Computed values

Crystal; Space group; Case; Method; net unpaired spin inside the atomic Voronoi polyhedron [electrons]
monoclinic HfO2; P21/c; Sn on Hf's site next to Ti on Hf's site, charge -1, spin 1/2, about C1 symmetry, nucleus: Hf with 7 O at 2.05 to 2.25 Å, 3.38 Å from the atom with the most spin; r²SCAN on HSE06 geometries; 0.004
3C-silicon carbide; F-43m; substitutional Mn on the Si site (Mn_Si), 3C polytype, charge -2, spin 5/2, about Td symmetry, nucleus: C with 3 Si at 1.82 Å and 1 Mn at 2.06 Å, 2.06 Å from the atom with the most spin, mean of 4 alike; r²SCAN on HSE06 geometries; 0.045